Formula & Space group & System & measured & Theory & Remark & Result \\
\hline
TiZrAs2Te2 & Imm2, No. 44 & (100)-oriented surface, thickness t = 3.6 Å & - & HSE06 & - & theoretical energy gap 0.4 eV \\
ZrPd9Sb2 & P4/mmm & neutral O interstitial, 24-atom cell & - & AM05 & - & DOS within ~0.4 eV of EF 0.437 states/eV per atom \\
CuMgCa & P31m, No. 157 & neutral Cu vacancy (V_Cu) (next to 6 Ca and 3 Mg), 27-atom simulation cell, with respect to the elemental phases & - & PET-OMat-S (machine-learned potential) & - & defect formation enthalpy ΔHf 0.4 eV \\
ScZrIrAg & F-43m & - & - & HSE06 & - & theoretical energy gap 0.0 eV \\
In2Ni2Ca & I4/mmm, No. 139 & - & - & SevenNet-l3i5 (machine-learned potential) & - & minimum optical phonon frequency ω_min at the Γ point (imaginary modes negative) 78.35 1/cm \\
MoTaO4 & Cmmm, No. 65 & (100)-oriented surface, thickness t = 3.5 Å & - & PBEsol & - & work function 6.1 eV \\
Sn3ScMg2 & Cmmm, No. 65 & (010)-oriented surface, thickness t = 14.3 Å & - & HSE06 & - & DOS within ~0.2 eV of EF 0.368 states/eV per atom \\
Cu2GeS3 & Imm2 & - & - & PBEsol & - & DOS within ~0.4 eV of EF 0.141 states/eV per atom \\
Mg2Ti3AlS8 & R-3m & Ag substituting for Mg, 1 in 4 & - & vdW-DF-cx & - & DOS within ~0.4 eV of EF 0.546 states/eV per atom; degree of spin polarisation around EF 50.40 %; total spin magnetic moment of the cell 4.444 Bohr magnetons; maximum local spin moment 0.680 Bohr magnetons \\
IrTaSr & P4/nmm, No. 129 & - & - & r2SCAN & - & average volume per atom 26 Å3/atom \\
CrSeI & P21/m, No. 11 & atomically thin sheet, 2-layer slab & - & HSE06 & - & theoretical energy gap 1.5 eV \\
CuRh5Y6 & Cmmm, No. 65 & - & - & PBEsol & - & DOS within ~0.4 eV of EF 0.534 states/eV per atom; isotropic shear modulus μ (Hill approximation) 36.19 GPa; Young's modulus E in the Hill approximation 98.05 GPa; νH 0.355; longitudinal sound velocity vl (polycrystalline) 4.512 km s⁻¹; polycrystalline transverse sound velocity 2.141 km s⁻¹ \\
HgAg2GeTe4 & I-4, No. 82 & - & - & PBEsol & - & average volume per atom 31 Å3/atom \\
Ru3Ni5 & Amm2, No. 38 & - & - & WC & - & DOS within ~0.4 eV of EF 1.585 states/eV per atom \\
In5GaS8 & I-4 & neutral Ga interstitial, 28-atom cell, from the pure elements & - & HSE06 & doubtful: it includes the strain energy of another functional's geometry & defect formation enthalpy ΔHf 0.6 eV \\
Sn3RuLa & I4mm, No. 107 & (100)-oriented surface, thickness t = 4.7 Å & bulk Sn3RuLa (Pr3Rh4Sn13 type, Pm-3n): band gap = 0 eV (a metal, no gap) & HSE06 & - & theoretical energy gap 0.0 eV \\